formula & symmetry & system & method & result \\
\hline
BaAg2Cl6 & #71 & - & r²SCAN+rVV10 & net magnetic moment 0.00 μB/atom \\
SrZr(BO3)2 & #148 & compare: mixture & BEEF-vdW against the same mixture relaxed again & energy in BEEF-vdW above the mixture of its competing phases -47 meV per atom \\
K2LiInAs2 & Cmce & - & r²SCAN+rVV10 & formation energy -0.72 eV/atom \\
CaGeN & P4/nmm & - & r²SCAN & calculated band gap 0.00 eV \\